Calculated properties

Crystal	Functional	Remark	Upper-bound log10 k(p→∞) at 200 °C, with k in s⁻¹	Upper-bound log10 k(p→∞) at 300 °C, with k in s⁻¹	Upper-bound log10 k(p→∞) at 400 °C, with k in s⁻¹
gas-phase reaction SiCl3(OSiMe3) → SiCl3 + OSiMe3	a collision-limit estimate on ωB97M(2)//PBE0-D3(BJ)	not checked against measurements	-44.1	-32.9	-25.1
the gas-phase reaction Ta(CF3)F4 → TaF4 + CF3	a collision-limit estimate on CCSD(T)//PBE0-D3(BJ)	not checked against measurements	-9.6	-4.6	-1.2
the gas-phase reaction P(vinyl)Cl2 → PCl2 + vinyl	a collision-limit estimate on ωB97M-V//PBE0-D3(BJ)	not checked against measurements	-17.3	-11.0	-6.5
the gas-phase reaction AlH2(OEt) → AlH(OEt) + H	a collision-limit estimate on ωB97M-V//PBE0-D3(BJ)	not checked against measurements	-23.0	-16.1	-11.2
the gas-phase reaction BH2(NCO) → BH2 + NCO	a collision-limit estimate on PBE0-D3(BJ)	not checked against measurements	-45.6	-34.5	-26.7
gas-phase reaction PH2I → PH2 + I	a collision-limit estimate on ωB97M(2)//PBE0-D3(BJ)	not checked against measurements	-7.3	-3.3	-0.4
gas-phase reaction AlCl2(NEt2) → AlCl2 + NEt2	a collision-limit estimate on ωB97M(2)//PBE0-D3(BJ)	not checked against measurements	-23.3	-15.8	-10.5
gas-phase reaction AgCp → Ag + Cp	a collision-limit estimate on CCSD(T)//PBE0-D3(BJ)	not checked against measurements	-0.8	2.2	4.3
gas-phase reaction La(NHtBu)3 → La(NHtBu)2 + NHtBu	a collision-limit estimate on ωB97M(2)//PBE0-D3(BJ)	not checked against measurements	-19.6	-12.5	-7.5
gas-phase reaction RhCl(CO)2 → Rh(CO)2 + Cl	a collision-limit estimate on ωB97M-V//PBE0-D3(BJ)	not checked against measurements	-22.7	-15.8	-10.9
the gas-phase reaction GaCl2I → GaCl2 + I	a collision-limit estimate on r²SCAN-D4//PBE0-D3(BJ)	not checked against measurements	-13.6	-8.3	-4.6
gas-phase reaction Nb(NEtMe)5 → Nb(NEtMe)4 + NEtMe	a collision-limit estimate on r²SCAN-D4//PBE0-D3(BJ)	not checked against measurements	-0.3	3.6	6.2